Simulation summary

Pb3SnSe3Te (R3m)
functional: r²SCAN
remark: without LO-TO splitting
highest-frequency Γ mode without LO–TO splitting: 150 1/cm

LaCoNiP2 (I-4m2), -1% biaxial strain in the (001) plane
functional: PET-OMat-S (machine-learned potential)
remark: without LO-TO splitting
highest-frequency Γ mode without LO–TO splitting: 339 1/cm